Calculated properties

| compound | symmetry | system | theory | result |
|---|---|---|---|---|
| μ-Ta7Ni6 | - | - | r2SCAN meta-GGA | volume 14.2 Å³ per atom |
| ordered Mg0.2Zn0.8O | Cm | temperature: 300 | r2SCAN meta-GGA | lattice thermal conductivity in its best direction at 300 K by the Boltzmann equation in r2SCAN 27.71 W/(m K); mean lattice thermal conductivity with one isotope of each element at 300 K by the Boltzmann equation in r2SCAN 25.89 W/(m K); share of the heat-carrying phonons' scattering that is by four-phonon collisions at 300 K by the Boltzmann equation in r2SCAN 9.1 %; free path beyond which half of the heat is carried at 300 K by the Boltzmann equation in r2SCAN 140.2 nm; lattice thermal conductivity along a at 300 K by the Boltzmann equation in r2SCAN 21.92 W/(m K); lattice thermal conductivity along b at 300 K by the Boltzmann equation in r2SCAN 27.71 W/(m K) |